Task: estimate the r²SCAN+rVV10 result for cubic C₁₄H₂₄Cl₁₂MnN₈Nb₆ (Fm3̄m).
Answer: highest phonon frequency 3173 cm-1, highest longitudinal phonon frequency at gamma 3173 cm-1, mean phonon frequency 908 cm-1, Debye temperature of the mean phonon frequency 1742 K, widest phonon gap 853 cm-1 and zero point energy 168.8 meV/atom